## La in place of Hf at the 180° domain wall on (010) in polar orthorhombic (Pca21) HfO2, with the tetragonal pattern kept and the polar layers in register, charge -1, defect at (0, 0, 0) of the non-polar parent's cell, one defect per 53 Å² of wall, wall moving with oxygen staying in its cation tetrahedron
LDA on r2SCAN+rVV10 geometries results
remark: not checked against measurements
domain-wall motion barrier without the defect, for the same wall area: 0.191 eV

## S substituting for N at the 180° domain wall on (10-10) in wurtzite AlN, the zigzag inversion boundary IDB*, charge +1, one defect per 93 Å² of wall, wall moving held flat
LDA on r2SCAN+rVV10 geometries results
remark: not checked against measurements
domain-wall motion barrier without the defect, for the same wall area: 2.976 eV

## substitutional Si_Hf defect at the (010) 180° domain wall of Pca2_1 HfO2, with the tetragonal pattern kept and the polar layers in register, at -1% biaxial strain across the polar axis, charge 0, defect at (0, 0, 0) of the non-polar parent's cell, one defect per 53 Å² of wall, wall moving with oxygen staying in its cation tetrahedron
HSE06 on r2SCAN+rVV10 geometries results
remark: not checked against measurements
domain-wall motion barrier without the defect, for the same wall area: 0.193 eV

## substitutional La_Hf defect at the (010) 180° domain wall of Pca2_1 Hf0.5Zr0.5O2, with the tetragonal pattern kept and the polar layers in register, cations ordered in planes that alternate along c, at -2% biaxial strain across the polar axis, charge -1, defect at (0, 0, 0) of the non-polar parent's cell, one defect per 53 Å² of wall, wall moving with oxygen staying in its cation tetrahedron
LDA on r2SCAN+rVV10 geometries results
remark: not checked against measurements
domain-wall motion barrier without the defect, for the same wall area: 0.204 eV

## polar orthorhombic Pca2₁ ZrO2 with Y on an Zr site paired with a vacant O site at the 180° domain wall on (100), with the tetragonal pattern reversed and the polar layers in register, charge +1, defect at (0, 0, 0) and (0.25, -0.25, -0.25) of the non-polar parent's cell, 3-fold O site, one defect per 51 Å² of wall, wall moving with oxygen crossing the cation plane
PBEsol on r2SCAN+rVV10 geometries results
remark: not checked against measurements
domain-wall motion barrier without the defect, for the same wall area: 0.086 eV

## substitutional N_O defect at the (010) 180° domain wall of Pca2_1 Hf0.5Zr0.5O2, with the tetragonal pattern kept and the polar layers in register, cations ordered in planes that alternate along c, at +1% biaxial strain across the polar axis, charge -1, defect at (0.25, 0.75, 0.25) of the non-polar parent's cell, 3-fold O site, one defect per 53 Å² of wall, wall moving with oxygen staying in its cation tetrahedron
HSE06 on r2SCAN+rVV10 geometries results
remark: not checked against measurements
domain-wall motion barrier without the defect, for the same wall area: 0.206 eV

## (B_Al, O_N) defect pair at the 180° domain wall parallel to (10-10) in hexagonal wurtzite AlN, the zigzag inversion boundary IDB*, charge +1, defect at (0.333, 0.667, 0) and (0.333, 0.667, -0.5) of the non-polar parent's cell, one defect per 93 Å² of wall, wall moving held flat
HSE06 on r2SCAN+rVV10 geometries results
remark: not checked against measurements
domain-wall motion barrier without the defect, for the same wall area: 3.071 eV

## polar orthorhombic Pca2₁ HfO2 with Y on an Hf site paired with a vacant O site at the 180° domain wall on (100), with the tetragonal pattern reversed and the polar layers in register, charge +1, defect at (0, 0, 0) and (0.25, -0.25, 0.25) of the non-polar parent's cell, 3-fold O site, one defect per 51 Å² of wall, wall moving with oxygen crossing the cation plane
r2SCAN on r2SCAN+rVV10 geometries results
remark: not checked against measurements
domain-wall motion barrier without the defect, for the same wall area: 0.090 eV

## Hf substituting for Al at the 180° domain wall on (10-10) in wurtzite AlN, the zigzag inversion boundary IDB*, charge +1, one defect per 185 Å² of wall, wall moving held flat
r2SCAN on r2SCAN+rVV10 geometries results
remark: not checked against measurements
domain-wall motion barrier without the defect, for the same wall area: 6.017 eV

## (Sc_Al, O_N) defect pair at the 180° domain wall parallel to (11-20) in hexagonal wurtzite AlN, the armchair inversion boundary, charge +1, defect at (0.333, 0.667, 0) and (0.333, 0.667, -0.5) of the non-polar parent's cell, one defect per 107 Å² of wall, wall moving held flat
PBEsol on r2SCAN+rVV10 geometries results
remark: not checked against measurements
domain-wall motion barrier without the defect, for the same wall area: 1.873 eV

## a vacancy of O at the 180° domain wall on (110) in polar orthorhombic (Pca21) Hf0.5Zr0.5O2, with the tetragonal pattern reversed and the polar layers in register, cations ordered in planes that alternate along c, charge +2, defect at (0.25, 0.75, 0.25) of the non-polar parent's cell, 3-fold O site, one defect per 74 Å² of wall, wall moving with oxygen crossing the cation plane
LDA on r2SCAN+rVV10 geometries results
remark: not checked against measurements; depends on the cell's width
domain-wall motion barrier without the defect, for the same wall area: 0.257 eV

## substitutional Al_Hf defect at the (010) 180° domain wall of Pca2_1 Hf0.5Zr0.5O2, with the tetragonal pattern kept and the polar layers in register, cations ordered in planes that alternate along c, charge -1, defect at (0, 0, 0) of the non-polar parent's cell, one defect per 53 Å² of wall, wall moving with oxygen staying in its cation tetrahedron
r2SCAN on r2SCAN+rVV10 geometries results
remark: not checked against measurements
domain-wall motion barrier without the defect, for the same wall area: 0.158 eV

## polar orthorhombic Pca2₁ ZrO2 with Al on an Zr site paired with a vacant O site at the 180° domain wall on (100), with the tetragonal pattern reversed and the polar layers in register, charge +1, defect at (0, 0, 0) and (0.25, -0.25, -0.25) of the non-polar parent's cell, 3-fold O site, one defect per 51 Å² of wall, wall moving with oxygen crossing the cation plane
LDA on r2SCAN+rVV10 geometries results
remark: not checked against measurements
domain-wall motion barrier without the defect, for the same wall area: 0.103 eV

## Hf in place of Ga at the 180° domain wall on (10-10) in wurtzite GaN, the zigzag inversion boundary IDB*, charge +1, one defect per 99 Å² of wall, wall moving held flat
HSE06 on r2SCAN+rVV10 geometries results
remark: not checked against measurements
domain-wall motion barrier without the defect, for the same wall area: 3.425 eV

## O substituting for N at the 180° domain wall on (11-20) in wurtzite AlN, the armchair inversion boundary, charge +1, one defect per 107 Å² of wall, wall moving held flat
LDA on r2SCAN+rVV10 geometries results
remark: not checked against measurements
domain-wall motion barrier without the defect, for the same wall area: 1.946 eV

## substitutional Al atom occupying the Hf site at the (011) wall between head-to-tail 90° domains in polar orthorhombic HfO2 (Pca21), a twin that exchanges b and c, by the operation (a,c,b), charge -1, defect at (0.5, 0.5, 0) of the non-polar parent's cell, one defect per 74 Å² of wall, wall moving with oxygen staying in its cation tetrahedron
LDA on r2SCAN+rVV10 geometries results
remark: not checked against measurements
domain-wall motion barrier without the defect, for the same wall area: 0.088 eV

## substitutional F_O at the 180° domain boundary on (100) in tetragonal PbTiO3, with a and b clamped to SrTiO3, charge +1, defect at (0, 0.5, 0.5) of the non-polar parent's cell, one defect per 65 Å² of wall, wall moving held flat
r2SCAN on r2SCAN+rVV10 geometries results
remark: not checked against measurements
domain-wall motion barrier without the defect, for the same wall area: 0.331 eV